DFT results

compound; space group; case; functional; remark; result
C16H16N2Te4; No. 2; -; HSE06+D3(BJ); doubtful; harmonic average of the effective mass of holes over crystal directions 1.884 m0
C4H7N3S2; No. 14; -; rVV10; doubtful: the cells may differ in a second way, such as a distortion that only some of them made, so their differences needn't come from the stated change; harmonic average of the effective mass of holes over crystal directions 1.140 m0
montroydite (mercuric oxide); -; [100] axis strained by +1.5%, remaining dimensions unchanged; r²SCAN+D3(BJ); -; "harmonic average of the effective mass of holes over crystal directions 1.249 m0; strain energy 1.215 meV per atom; σ_uniaxial (tensile > 0) 1.962 GPa"
BaNiF6 (barium hexafluoronickelate(IV)); No. 166; +3% biaxial strain parallel to (0001); DFT (LDA); -; "harmonic average of the effective mass of holes over crystal directions 5.234 m0; strain energy 10.06 meV per atom; average in-plane stress (tensile positive) 3.886 GPa"